{"compound": "PtGaAl4", "space_group": "I41/amd", "system": "(110) surface, 10.5 Å film", "method": "HSE06", "calculated band gap [eV]": 0.00}